Calculated properties

Compound, Method, Remark, Energy relative to wurtzite [meV atom⁻¹]
B8 MgTe, WC, doubtful: it includes the strain energy of another functional's geometry, -18.55